Calculated properties

With r²SCAN, we obtain for CaAl$_{2}$TaS$_{6}$ (P$\bar{1}$, no. 2) a volume of 22.5 Å³/atom.

Calculations on Y2Pt3Si (P-1) with r²SCAN yield a density of 11.38 g/cm³, an energy above competing phases of 19 meV/atom, a cohesive energy of 6.27 eV/atom and a states at Fermi level of 0.38 per eV per atom.